Formula  Space group  System  Theory  Cell volume per atom [A^3/atom]
LiInO2  I41/amd  +3.6% biaxial strain in the (100) plane  PET-OMat-S (machine-learned potential)  11.8
Al3B3N4As2  Cm  -  LDA  13.6